rev-vdW-DF2 with HSE06 band edges run on Al7BN8 (Cm), Mn_i defect, ordered structure, atoms exchanged with the bulk elements (remark: a lower state may be missing; not checked against measurements) finished: formation energy with the Fermi level at midgap = 3.03 eV, defect charge state q (EF at midgap) = 1 e
HSE06 ΔSCF on r²SCAN+rVV10 geometries run on pristine (-111) facet of m-HfO2, C atom (bonded to 3 H and N; C-N 1.45 Å; one of 9 alike) of intact adsorbed Ta(NMe2)5, 0.76 nm⁻² coverage (remark: not checked against measurements; partly dissociated, with a bond stretched by over 18%) finished: ΔEB(C 1s) relative to C bonded to 3 H and N in the free Ta(NMe2)5 molecule = 0.13 eV
LAK on r²SCAN geometries run on amorphous InGaZnO4 of low density (5.53 g/cm³), O atom (bonded to 1 In, 1 Ga and 2 Zn; 2.57 Å from the defect) at an O vacancy holding one H (charge -1; as H on metal; the missing O was bonded to 3 In and 1 Zn; nearest metals Zn at 2.1 Å, In at 2.3 Å, In at 2.5 Å, In at 2.5 Å and In at 2.8 Å) (remark: such values missed their lab check; a learned potential made the glass; it may ionize in a larger cell; metals trap two of the electrons, and in HSE06 such forms are almost never as stable as charge +1) finished: nuclear quadrupole coupling constant C_Q of ¹⁷O = -2.18 MHz
PBEsol on HSE06 geometries run on 4H-CSi, Ti_Si–C_Si complex, 4H host, spin-1/2 pair with charge -1 on two quasi-cubic silicon sites, roughly C1 symmetry finished: total spin population on the C atoms = 0.21 electrons, total spin population on the Si atoms = 0.29 electrons, total spin population on the Ti atoms = 0.50 electrons